DFT results

## Y$_{2}$Pd$_{2}$O$_{5}$ (P4$_{2}$/m, tetragonal)
SevenNet-0 (machine-learned potential) results
volume: 12.8 Å3/atom

## Ga$_{3}$AlAs$_{2}$Sb$_{2}$ (Pmm2, orthorhombic), (100)-plane biaxial strain: -0.8%
HSE results
lattice parameter along the a axis: 4.204 angstrom
lattice constant b: 4.153 angstrom
c lattice constant: 11.73 angstrom
crystallographic density D$_{x}$: 5.104 g/cm³
mean nearest-neighbor separation: 2.523 angstrom
minimum first-shell distance around Al: 2.494 angstrom

## CdMg3SeTe3 (R3m), at 2 GPa
revPBE0 results
theoretical electronic band gap: 2.96 eV

## CdHgZn$_{3}$Se$_{5}$ (R3m, rhombohedral)
PET-OMAD-S (machine-learned potential) results
remark: without LO-TO splitting
top zone-centre optical mode: 233 cm^-1